{"compound": "cubic FeLuSr2O6", "space_group": "Fm-3m", "method": "r²SCAN+SOC", "total magnetic moment per atom [μ_B/atom]": 0.30}
{"compound": "VAu3", "space_group": "Pm-3m", "method": "r²SCAN", "total magnetic moment per atom [μ_B/atom]": 0.89}
{"compound": "orthorhombic NiPdCo", "space_group": "Imm2", "system": "biaxially strained by +1.6% in the (001) plane", "method": "r²SCAN", "total magnetic moment per atom [μ_B/atom]": 1.02}
{"compound": "hexagonal Co6MoW", "space_group": "P-6m2", "method": "PBEsol", "total magnetic moment per atom [μ_B/atom]": 0.19}
{"compound": "monoclinic CrCuSrS3", "space_group": "P2_1/m", "system": "↑↑↓↓ spin order", "method": "LDA", "total magnetic moment per atom [μ_B/atom]": 0.00}
{"compound": "trigonal VInCaF6", "space_group": "P312", "system": "-1% strain applied along the [0001] axis", "method": "BLYP", "total magnetic moment per atom [μ_B/atom]": 0.22}
{"compound": "rhombohedral CrCaF6", "space_group": "R-3m", "method": "PBEsol", "total magnetic moment per atom [μ_B/atom]": 0.25}
{"compound": "hexagonal NpBr3", "space_group": "P6_3/m", "system": "biaxially strained by +2.4% in the (0001) plane", "method": "r²SCAN", "total magnetic moment per atom [μ_B/atom]": 1.00}
{"compound": "rhombohedral Fe6Co", "space_group": "R-3m", "system": "in the CoCu6 lattice", "method": "r²SCAN", "total magnetic moment per atom [μ_B/atom]": 2.58}
{"compound": "tetragonal PdIrFe4Ge2", "space_group": "P-4m2", "method": "mBEEF", "total magnetic moment per atom [μ_B/atom]": 1.30}
{"compound": "tetragonal FeMg6S6O2", "space_group": "I4/mmm", "method": "PBEsol+SOC", "total magnetic moment per atom [μ_B/atom]": 0.13}
{"compound": "trigonal Ni2IrV2Si4", "space_group": "P3m1", "method": "LDA", "total magnetic moment per atom [μ_B/atom]": 0.12}
{"compound": "hexagonal Ir3UB2", "space_group": "P6/mmm", "system": "+1% strain applied along the [0001] axis", "method": "r²SCAN", "total magnetic moment per atom [μ_B/atom]": 0.34}
{"compound": "cubic GaPdRhNi", "space_group": "F-43m", "method": "TM", "total magnetic moment per atom [μ_B/atom]": 0.24}
{"compound": "monoclinic Au6MnHf", "space_group": "C2/m", "system": "+1.2% strain applied along the [010] axis", "method": "PBEsol", "total magnetic moment per atom [μ_B/atom]": 0.53}
{"compound": "tetragonal GaCo4Mg3", "space_group": "P4/mmm", "system": "in the Mg3Rh4Ga lattice", "method": "PBEsol", "total magnetic moment per atom [μ_B/atom]": 0.22}